Simulation summary

Crystal & Symmetry & Method & Bulk modulus [GPa] \\
\hline
Tb-Dy-Pd compound TbDy$_2$Pd & Pnma, no. 62 & DFT (r2SCAN) & 53 \\